Simulation summary

crystal, space group, case, theory, theoretical direct band gap [eV], observed
SnSiO₄, I4₁/a, -, LMBJ, 4.039, -
YBiO₂S, P3m1, -, PBEsol, 2.679, -
zinc-blende BeSe, F4̄3m, -0.8% equibiaxial strain in (110), HSE06, 5.419, "unstrained BeSe (zincblende, F-43m): smallest direct gap 5.5 eV (direct gap at zone centre)"
Na₂Ga₂O₂SSe, Pm, "+2% equibiaxial strain in (001), other strain components zero", GW (G0W0 from PBE), 3.978, -
AlBP₂, R3m, +2.4% [11̄00]/[0001] shear strain, B3LYP, 2.862, -
RbPt₂Se₃ (rubidium platinum selenide), R3̄m, -, r2SCAN, 1.196, -
SrAl4S7, C2/c, +2% uniaxial strain along [010], HSE06, 3.795, -
Al₄NPAs₂, P4̄m2, keeping the Ga₄NPAs₂ lattice, TASK, 1.665, -